Simulation summary

Compound  Space group  System  Functional  Result
MnCr2Ge  Fm-3m, No. 225  spin-paired calculation  DFT (r2SCAN)  formation energy from the elements 0.4 eV per atom
NiAgPS4  P1, No. 1  -  r²SCAN+rVV10  magnetic moment per atom 0.0 μB/atom